DFT results

| Formula | Case | Method | Remark | Result |
|---|---|---|---|---|
| N_O in amorphous In-Ga oxide (In:Ga = 1:5) | relative to half a molecule each of N2 and O2, electron chemical potential at the CBM, O site originally bonded to Ga at 1.84, 1.91 and 1.95 Å | HSE06 | a learned potential made the glass; not checked against measurements, and a related check on crystals missed; a single hole may be bound too weakly; one site in one model | energy of formation for charge state 0 4.49 eV |
| CH3O adsorbed on Ir(111) with a precoverage of 3.9 CO nm⁻² | A = 1.03 nm² | r²SCAN+rVV10//rev-vdW-DF2 | the same calculation in rev-vdW-DF2 missed its lab check on clean surfaces | formation energy E_f with respect to gaseous CH4, H2O and H2 1.23 eV; change in adsorption energy relative to the clean surface (positive = weaker binding) 0.14 eV |